Calculated properties

compound & system & theory & remark & ⁷¹Ga QCC (C_Q) [MHz] \\
\hline
low-density amorphous InGaZnO4 (5.24 g/cm³) & Ga atom (bonded to 4 O; 3.29 Å from the defect) at an O vacancy (charge 0; the missing O was bonded to 2 Ga and 1 Zn; nearest metals Ga at 1.4 Å, Ga at 1.6 Å, Zn at 2.2 Å, Ga at 3.3 Å and In at 3.3 Å) & HSE06 on r2SCAN geometries & such values missed their lab check; a learned potential made the glass & -8.1 \\